First-principles data

Crystal & Space group & System & Functional & Remark & Result \\
\hline
low-density non-crystalline InGaZnO$_{4}$ (mass density 5.53 g/cm³) & - & Ga atom (with a share of the trapped electrons; neighbours O at 1.81, 1.91 and 1.96 Å; nearest metal In at 2.60 Å; 1.54 Å from the defect) at an O vacancy (charge 0; the missing O was bonded to 1 In and 2 Ga; nearest metals Ga at 1.5 Å, In at 1.7 Å, Ga at 2.5 Å, Zn at 3.3 Å and In at 3.4 Å) & r2SCAN ΔSCF & not checked against measurements; a learned potential made the glass & core-level Ga 2p binding-energy shift (relative to its element's mean in the defect-free film) -0.86 eV \\
Mo(110) (clean surface) & - & surface Mo atom (bonded to 10 Mo, and to O and Mo of the adsorbate; level with the adsorbate-free surface's top heavy atom) beside intact adsorbed MoO2Cl2, at a coverage of 0.89/nm² & r2SCAN+rVV10 & partly dissociated, with a bond stretched by over 18%; at best metastable, as a reacted form is lower & shortest bond length Mo-Mo 2.66 Å; longest bond length Mo-Mo 3.20 Å; bond length Mo-O (to the adsorbate) 2.12 Å; bond length Mo-Mo (to the adsorbate) 2.50 Å \\
hexagonal NbReSi & P-62m & crystal structure from r2SCAN & LAK & - & mean Fermi velocity 3.11 ×10⁵ m/s \\
a-In–Ga–Zn–O with cation ratio In:Ga:Zn = 2:1:2 & - & O atom (bonded to 3 Zn; 3.16 Å from the defect) at an O vacancy (charge +2; the missing O was bonded to 2 In and 2 Zn; nearest metals In at 2.4 Å, Zn at 2.7 Å, In at 2.8 Å, Zn at 3.2 Å and In at 3.6 Å) & HSE06 on r2SCAN geometries & such values missed their lab check; a learned potential made the glass; includes a lasting rearrangement of the glass & quadrupole coupling C_Q of ¹⁷O 5.26 MHz \\
bcc Mo(110) / 45.5 O atoms per nm² / hcp Ru(0001) junction & - & stack given from the bottom upwards, 14:15 matched surface cells, coherency strain up to 1.4%, azimuthal misorientation 11° between successive crystals' close-packed rows & RPBE & the same calculation in r2SCAN missed its lab check; an idealized interface; the parted faces rebuild; a lower structure may exist & work of separation (at the weakest cut) 0.16 J/m² \\
AlH$_{3}$/γ-TiAl(110) (Al-terminated) & - & - & r2SCAN+rVV10//rev-vdW-DF2 & the same calculation in rev-vdW-DF2 missed its lab check on binding energies; the slab's lower magnetic state isn't used & harmonic free energy of adsorption at 10 Pa (200 °C) -1.08 eV; harmonic free energy of adsorption at 10 Pa (300 °C) -0.84 eV; harmonic free energy of adsorption at 10 Pa (400 °C) -0.60 eV \\
3C-SiC & - & $\mathrm{Fe_{C}}$ center, 1×10²⁰ defects per cm³, +1 charge state, spin 1/2, Fe relaxed to an interstitial-like position next to its vacated site, excluding scattering by free carriers & r2SCAN + T-matrix and Boltzmann transport & this method missed its lab check on dopants that give free carriers; the defect's scattering is probably a little low; leaves out scattering by the defect's spin or reorientation & mean phonon-defect scattering rate from the force-constant change alone (2 THz) 0.57 ns⁻¹; mean phonon-defect scattering rate from the force-constant change alone (3 THz) 4.0 ns⁻¹; mean phonon-defect scattering rate from the force-constant change alone (4 THz) 24 ns⁻¹; mean phonon-defect scattering rate from the force-constant change alone (6 THz) 240 ns⁻¹; mean phonon-defect scattering rate from the force-constant change alone (8 THz) 160 ns⁻¹; mean phonon-defect scattering rate from the force-constant change alone (12 THz) 140 ns⁻¹ \\
gaseous Fe(iPr-amd) & - & name: (N,N'-diisopropylacetamidinato)iron & r2SCAN-D4//ωB97X-D3(BJ) & not checked against measurements; a ground state's spin is unsure & vertical ionization energy 5.95 eV; adiabatic ionization energy 5.65 eV; vertical electron affinity 0.46 eV; adiabatic electron affinity 0.55 eV \\
unimolecular gas-phase decomposition of Sb(NH$_{2}$)$_{2}$ to Sb(NH$_{2}$) + NH$_{2}$ & - & - & B2GP-PLYP-D3(BJ)//ωB97X-D3(BJ) & not checked against measurements; a ground state's spin is unsure & bond dissociation energy at 0 K 2.57 eV \\
cyclo[CH2CH2CH2CH2CH2CH2CH2CH2] adsorbed on Si-terminated IrSi(011) (axes b < a < c) & - & - & r2SCAN+rVV10//rev-vdW-DF2 & the same calculation in rev-vdW-DF2 missed its lab check & adsorption energy (negative if bound) -0.74 eV; formation energy (against CH4(g) and H2(g)) 5.44 eV \\
dissociative attachment process e + PbOF → O⁻ + PbF in the gas phase & - & - & r2SCAN-D4//ωB97X-D3(BJ) & not checked against measurements & thermochemical threshold energy at 0 K 1.41 eV \\
AlAs(110) clean surface & - & reaction Ga(CH3)3(g) → Ga(CH3)2* + CH3* (dissociative adsorption; Ga(CH3)2 goes to the As atom and CH3 to the Al atom) at two bonded surface atoms (bare Al and bare As), 1.36 nm² supercell & rev-vdW-DF2//r2SCAN+rVV10 & not checked against measurements & reaction energy (from the separated reactants to the product) -1.47 eV \\